- Mn2FeZnC in P4/mmm, +0.8% strain applied along the [001] axis: MACE-MPA-0 (machine-learned potential) energy relative to the unstrained cell 0.675 meV/atom, uniaxial stress, positive in tension 2.340 GPa
- K5AuAs2 in P6_3/mmc, (10-10) plane strained biaxially by -0.8%: CHGNet 0.3.0 (machine-learned potential) energy relative to the unstrained cell 0.304 meV/atom, mean in-plane stress, positive in tension -0.183 GPa
- ZrRuCo5Ge6 in Cmm2, (010) plane strained biaxially by +3%: MACE-MPA-0 (machine-learned potential) energy relative to the unstrained cell 23.67 meV/atom, mean in-plane stress, positive in tension 8.547 GPa
- W2MoGe3Si3 in Cm, (001) plane strained biaxially by +0.75%: SevenNet-l3i5 (machine-learned potential) energy relative to the unstrained cell 1.757 meV/atom, mean in-plane stress, positive in tension 2.547 GPa
- Sn2Ge3SSe4 in Cm, (001) plane strained biaxially by -0.5%: r2SCAN energy relative to the unstrained cell 0.450 meV/atom, mean in-plane stress, positive in tension -0.525 GPa
- In3GaN4 in Pm, (001) plane strained biaxially by -0.75%: CHGNet 0.3.0+D3(BJ) (machine-learned potential) energy relative to the unstrained cell 0.755 meV/atom, mean in-plane stress, positive in tension -1.111 GPa
- MoS2, 2D sheet, biaxially strained in plane by -1%: non-SCC DFTB+LJ (tight binding) energy relative to the unstrained cell 5.646 meV/atom, mean in-plane stress, positive in tension -2.806 N/m
- ScAlO3 in C2/m, (001) plane strained biaxially by +1.6%: rigid-ion Morse (force field) energy relative to the unstrained cell 6.090 meV/atom, mean in-plane stress, positive in tension 5.515 GPa
- MgCd3Te4 in P3m1, uniaxial [11-20] strain of +3%, laterally clamped: PBE+D3 energy relative to the unstrained cell 5.886 meV/atom, uniaxial stress, positive in tension 1.626 GPa
- CdHgBe2S4 in P3m1, +1.5% strain applied along the [0001] axis: PBEsol energy relative to the unstrained cell 1.795 meV/atom, uniaxial stress, positive in tension 2.020 GPa
- MgLaTl in P-62m, -0.8% uniaxial strain along [11-20]: PBEsol energy relative to the unstrained cell 0.366 meV/atom, uniaxial stress, positive in tension -0.545 GPa
- sanmartinite (ZnWO4), -1.5% strain applied along the [100] axis: PBEsol energy relative to the unstrained cell 1.294 meV/atom, uniaxial stress, positive in tension -2.304 GPa
- Cd2HgTe3 in I-4m2, (001) plane strained biaxially by -2.4%: WC energy relative to the unstrained cell 5.469 meV/atom, mean in-plane stress, positive in tension -1.105 GPa
- Ga2AlAs3 in I-4m2, +1% strain applied along the [110] axis: SevenNet-l3i5+D3(BJ) (machine-learned potential) energy relative to the unstrained cell 0.361 meV/atom, uniaxial stress, positive in tension 0.512 GPa
- CsTlF3 in Fm-3m, (110) plane strained biaxially by +0.8%: PET-OMAD-S (machine-learned potential) energy relative to the unstrained cell 0.346 meV/atom, mean in-plane stress, positive in tension 0.321 GPa
- SrAgNiAs2 in I-4m2, (001) plane strained biaxially by +2%: MACE-MPA-0 (machine-learned potential) energy relative to the unstrained cell 4.039 meV/atom, mean in-plane stress, positive in tension 1.526 GPa
- KRbSn2O3 in R-3m, +1.6% biaxial strain in the (0001) plane: PBE+D3(BJ) energy relative to the unstrained cell 3.377 meV/atom, mean in-plane stress, positive in tension 1.429 GPa
- MgTiS3 in P1, +1.5% [100]/[010] shear strain: PBEsol energy relative to the unstrained cell 0.413 meV/atom, shear stress 0.443 GPa
- Na2CaOF2 in P4/mmm, +1% equibiaxial strain in (001), other strain components zero: PBE energy relative to the unstrained cell 1.058 meV/atom, mean in-plane stress, positive in tension 0.941 GPa
- Ga6AlN7 in C2/m, (100) plane strained biaxially by +0.5%: PBE energy relative to the unstrained cell 0.545 meV/atom, mean in-plane stress, positive in tension 1.784 GPa
- InGa4AlN6 in Cm, +2% biaxial strain in the (010) plane: PET-OMat-S (machine-learned potential) energy relative to the unstrained cell 10.42 meV/atom, mean in-plane stress, positive in tension 6.635 GPa
- TaNb2CN2 in C2, (100) plane strained biaxially by +2.4%: PET-OMat-S (machine-learned potential) energy relative to the unstrained cell 21.70 meV/atom, mean in-plane stress, positive in tension 12.64 GPa
- In5GaP2Sb4 in Cm, -2% biaxial strain in the (001) plane: PET-MAD-S 1.6+D3(BJ) (machine-learned potential) energy relative to the unstrained cell 7.945 meV/atom, mean in-plane stress, positive in tension -2.183 GPa
- delafossite CuInO2 in R-3m, +1.6% equibiaxial strain in (10-10), other strain components zero: PET-MAD-S 1.6 (machine-learned potential) energy relative to the unstrained cell 7.450 meV/atom, mean in-plane stress, positive in tension 5.280 GPa
- SnGe3Se4 in C2/m, (001) plane strained biaxially by +1%: PBEsol energy relative to the unstrained cell 1.701 meV/atom, mean in-plane stress, positive in tension 1.267 GPa
- MnFePtCo in P4mm, -3% strain applied along the [001] axis: CHGNet 0.3.0 (machine-learned potential) energy relative to the unstrained cell 1.739 meV/atom, uniaxial stress, positive in tension -1.188 GPa
- ferroelectric LiNbO3, +1% strain applied along the [11-20] axis: PET-MAD-S 1.6+D3(BJ) (machine-learned potential) energy relative to the unstrained cell 0.519 meV/atom, uniaxial stress, positive in tension 1.647 GPa
- FeB-type TiSi in Pnma, (100) plane strained biaxially by -1.2%: PET-OMAD-S (machine-learned potential) energy relative to the unstrained cell 3.544 meV/atom, mean in-plane stress, positive in tension -3.330 GPa
- BiTe in R-3m, +1% equibiaxial strain in (0001), other strain components zero: MACE-MPA-0 (machine-learned potential) (remark: doubtful: it relaxed to a cell whose proportions differ from the given one's by over 8%) energy relative to the unstrained cell 1.975 meV/atom, mean in-plane stress, positive in tension 0.898 GPa
- PbSnSeTe in P4/mmm, -3% biaxial strain in the (001) plane: PBE energy relative to the unstrained cell 23.79 meV/atom, mean in-plane stress, positive in tension -4.296 GPa
- Hf4ZrC5 in I4/mmm, (001) plane strained biaxially by +1.5%: PET-OMat-S (machine-learned potential) energy relative to the unstrained cell 9.106 meV/atom, mean in-plane stress, positive in tension 7.464 GPa
- Ta2NbN3 in R32, (10-10) plane strained biaxially by -1.6%: LDA energy relative to the unstrained cell 14.68 meV/atom, mean in-plane stress, positive in tension -13.80 GPa